DFT results

| Crystal | Symmetry | Case | Functional | DOS near E_F (about ±0.4 eV) [states/eV per atom] |
|---|---|---|---|---|
| Hf4AlGe7 | C2 | - | vdW-DF-C09 | 0.227 |
| TaW3S5Se3 | P1 | Br substituting for Se (site 3 of 3), 1 in 6 | HSE06+D3(BJ) | 0.129 |